1. RhCl(PF3)2 + HCl → RhHCl2(PF3)2 (gas phase, oxidative addition): ωB97X-D3(BJ) Hirshfeld (stockholder) charge of rhodium in the product 0.24 e
2. β-Si3N4(0001) surface with OH and NH densities of 6.0 and 6.0 nm⁻², respectively, full inhibitor layer of (dimethylamino)trimethylsilane (bound by SiMe3(NMe2) + H* → SiC3H9* + C2H7N), grafting density 2.0 molecules/nm², 1.50 nm² simulation cell: optB88-vdW//r²SCAN+rVV10 (remark: r2SCAN+rVV10 missed its lab check on layers' densities and losses; the slab has a lower form) average energy change of the reaction per molecule -1.14 eV, energy change on re-adsorption of the most loosely bound inhibitor molecule -1.32 eV
3. reaction Ti(N(CH3)2)2Cl2* → Ti(N(CH3)2)2Cl* + Cl* on Al-terminated Al3Ti(110): harmonic transition-state theory on r²SCAN+rVV10//rev-vdW-DF2 (remark: the same calculation in rev-vdW-DF2 missed its lab check on barriers; may include the slab's own magnetism) log10 of the forward rate coefficient in s⁻¹ at 200 °C 8.1, log10 of the forward rate coefficient in s⁻¹ at 300 °C 9.0, log10 of the forward rate coefficient in s⁻¹ at 400 °C 9.6, log10(k_rev/s⁻¹) at 300 °C, per site at unit coverages 8.4, log10 of the probability of reaction per surface impingement from the gas at 300 °C 0.0
4. gas-phase reaction AsH2(NEtMe) → AsH2 + NEtMe: PBE0-D3(BJ) (remark: not checked against measurements) bond-breaking enthalpy at 298 K 212.2 kJ/mol, entropy of reaction at 298 K and 1 bar 179 J/(mol K)
5. InGaZnO4 quenched into the amorphous state at 3 K ps⁻¹, O atom (bonded to 2 In and 2 Zn; to 2 In and 1 Zn without the defect; 2.98 Å from the defect) at an O vacancy holding one H (charge -1; as H on metal; the missing O was bonded to 1 In, 1 Ga and 2 Zn; nearest metals Ga at 1.2 Å, Ga at 1.7 Å, Ga at 2.8 Å, Zn at 3.0 Å and In at 3.3 Å): r²SCAN (remark: such values missed their lab check; a learned potential made the glass; it may ionize in a larger cell; metals trap two of the electrons, and in HSE06 such forms are almost never as stable as charge +1) oxygen-17 quadrupolar coupling C_Q 2.74 MHz, asymmetry parameter η of the electric field gradient tensor 0.57
6. (0001) face of ruthenium with 25% of its hcp hollows filled by oxygen in a 2×2 superstructure, Cl atom (in Cl3MoO; bonded to Mo, and to Ru of the surface; one of 2 alike) of reacted MoOCl4 (split into Cl3MoO (on O and Ru) and Cl (on Ru)), 0.99 nm⁻² coverage: r²SCAN+rVV10 (remark: other products may be lower) length of the Cl–Mo bond 2.48 angstrom, chlorine–ruthenium bond distance to the surface 2.43 angstrom, z coordinate relative to the highest non-hydrogen atom of the slab without adsorbate 1.2 angstrom
7. H-passivated Si(100)-2×1 with each dimer atom bonded to one H, reaction Si-H* + SiHCl3 → Si-Cl* + SiH2Cl2, surface cell area 1.18 nm²: rev-vdW-DF2//r²SCAN+rVV10 (remark: r2SCAN+rVV10 missed its lab check on barriers) transition-state energy relative to the adsorbed state 1.45 eV, saddle-point energy relative to the isolated reactants 1.14 eV
8. alpha-quartz SiO2 (P3221), Ge at the Si position next to the O self-interstitial, charge +1, spin 1/2, about C1 symmetry, nucleus: Ge with 4 O at 1.69 to 1.93 Å, part of the defect, 1.93 Å from the atom with the most spin: r²SCAN on HSE06 geometries e²qQ/h of ⁷³Ge -84.3 MHz, N↑ − N↓ in the atom's Voronoi cell -0.004 electrons
9. N(CH3)2(ad) → CH3NCH2(ad) + H(ad) on β-Mo2N(001) (Mo/N-terminated): harmonic transition-state theory on r²SCAN+rVV10//rev-vdW-DF2 (remark: the same calculation in rev-vdW-DF2 missed its lab check on barriers) log10 of the forward rate coefficient in s⁻¹ at 200 °C 8.4, log10 of the forward rate coefficient in s⁻¹ at 300 °C 9.1, log10 of the forward rate coefficient in s⁻¹ at 400 °C 9.7, log10(k_rev/s⁻¹) at 300 °C, per site at unit coverages 2.4
10. a-In–Ga–Zn–O with cation ratio In:Ga:Zn = 3:1:1, O atom (bonded to 2 In and 2 Zn; to 1 In and 3 Zn without the defect; 1.76 Å from the defect) at an O vacancy (charge +2; the missing O was bonded to 2 In and 2 Zn; nearest metals In at 2.0 Å, Zn at 2.3 Å, Zn at 2.3 Å, In at 3.0 Å and Zn at 3.4 Å): HSE06 on r²SCAN geometries (remark: such values missed their lab check; a learned potential made the glass; includes a lasting rearrangement of the glass) oxygen-17 quadrupolar coupling C_Q 0.78 MHz
11. a 3-atom Rh cluster on bare monoclinic HfO2(-111), lowest flat-lying form: r²SCAN+rVV10 d_min(Rh-Rh) in the cluster 2.44 angstrom, minimum distance to surface O atoms 2.15 angstrom, cluster net charge from Bader analysis 0.08 e, sum of the Hirshfeld spin moments of the cluster atoms 4.7 μ_B, adhesion energy from a single-point free-cluster reference at the supported geometry (positive if bound) 5.43 eV
12. otherwise H-terminated Ge(001)-(2×1), reaction Cl* + H* → HCl(g) (recombinative desorption) with one atom from each of two neighbouring top atoms that aren't dimerised (GeH-Cl and GeH-H), 2.56 nm² supercell: HSE06-D3(BJ)//r²SCAN+rVV10 with a ωB97M-V cluster correction (remark: not checked against measurements) energy of reaction to the separated products 0.60 eV, ΔE_rxn (adsorbed products, before desorption) 0.45 eV, desorption energy of the gas-phase product 0.15 eV
13. cyclo[CH2CH2CH2CH2CH]* → cyclo[CH2CH2CH2CHCH]* + H* on Ni-terminated δ-Ni2Si(100) (axes b < a < c): harmonic transition-state theory on RPBE//rev-vdW-DF2 log10 of the forward rate coefficient in s⁻¹ at 200 °C 12.9, log10 of the forward rate coefficient in s⁻¹ at 300 °C 12.9, log10 of the forward rate coefficient in s⁻¹ at 400 °C 13.0, log10(k_rev/s⁻¹) at 300 °C, per site at unit coverages 9.0
14. the gas-phase ion-pair formation e⁻ + AlCl3(NHMe2) → AlCl3⁻ + HNMe2⁺ + e⁻: CCSD(T)//ωB97X-D3(BJ) (remark: not checked against measurements) thermochemical threshold E_th(0 K) 8.86 eV
15. bare TiN(100) slab, bis(ethylbenzene)molybdenum adsorbed on a full inhibitor layer of pyridine (bound by pyridine → C5H4N* + ½ H2; 4.5 per nm²), surface cell area 1.78 nm²: rev-vdW-DF2//r²SCAN+rVV10 (remark: not checked against measurements; a structure isn't fully relaxed; its electronic state is in doubt) energy of molecular adsorption, with negative values meaning bound -0.59 eV
16. a single Ru adatom on Ag(111): RPBE (remark: the same calculation in r2SCAN+rVV10 missed its lab check on barriers) adatom migration barrier for hopping in the most favorable direction 0.017 eV
17. CH2CCH2 on Mo(321): rev-vdW-DF2 (remark: this method missed its lab check) adsorption energy (negative values indicate binding) -3.04 eV, formation energy with CH4(g) and H2(g) as reference states 1.66 eV
18. reactant-complex minimum on the gas-phase potential energy surface for the silylation RhCl(CO)2 + SiH2Cl2 → Rh(SiHCl2)(CO)2 + HCl, 2S+1 = 1: ωB97X-D3(BJ) ΔS(298 K, 1 bar) relative to separated reactants -168.2 J/(mol K), rhodium–hydrogen interatomic distance for the additional bond joining the reactants 1.61 angstrom, Rh–H Mayer BO (additional inter-reactant bond) 0.62, chlorine–silicon interatomic distance for the additional bond joining the reactants 2.92 angstrom, Cl–Si Mayer BO (additional inter-reactant bond) 0.13, Hirshfeld fragment charge (first reactant) 0.09 e
19. HfCl4/Rh(111), clean surface, molecular adsorption, coverage 1.01 nm⁻²: r²SCAN+rVV10 substrate deformation energy E_def,sub 0.17 eV, E_def(adsorbate) 2.77 eV, interaction energy of the deformed adsorbate and surface -5.63 eV, nonlocal correlation contribution to the adsorption energy (dispersion) -0.80 eV, ΔE_ZPE on adsorption 0.01 eV, maximum adsorbate vibrational wavenumber (harmonic approximation) 355 cm-1
20. ZnSe, Si at the Se position: DD-RSH-CAM FWHM at 300 K of the luminescence from hole capture by a centre of charge -1 0.36 eV
21. ML GeS (structure type: SnS), strain: -4% biaxial, structure: nonpolar, lattice: as in the polar phase: LDA (remark: not checked against measurements) E_tot w.r.t. the polar form 24.25 meV per 4-atom cell
22. a-In–Ga–Zn–O with cation ratio In:Ga:Zn = 2:1:2, In atom (with a share of the trapped electrons; neighbours O at 2.12, 2.13, 2.16 and 2.26 Å; nearest metal Zn at 3.07 Å; 1.88 Å from the defect) at an O vacancy (charge 0; the missing O was bonded to 3 In; nearest metals In at 1.8 Å, In at 1.9 Å, In at 2.5 Å, In at 3.2 Å and Zn at 3.5 Å): LAK ΔSCF on r²SCAN geometries (remark: not checked against measurements; a learned potential made the glass) In 3d XPS binding energy shift vs. the mean over In atoms in the defect-free film -0.06 eV
23. an isolated pair of neutral Cd and Pt atoms, lowest electronic state found, relative to the separate atoms: scalar-relativistic LDA (remark: not checked against measurements; lacks spin-orbit coupling, which matters here) interatomic potential energy U(r) at r = 1.8 Å 5.595 eV, interatomic potential energy U(r) at r = 2 Å 0.258 eV, interatomic potential energy U(r) at r = 2.2 Å -1.656 eV, interatomic potential energy U(r) at r = 2.4 Å -2.076 eV
24. wz-GaN with a cation-site B concentration of 16.7%, (0001) film, 0% biaxial strain, one Ga40B8N48 SQS, single-domain: r²SCAN+rVV10 (remark: this method missed its lab check; functionals disagree widely) piezoelectric strain coefficient d33,f of a clamped thin film, normal to the film plane -0.06 pm/V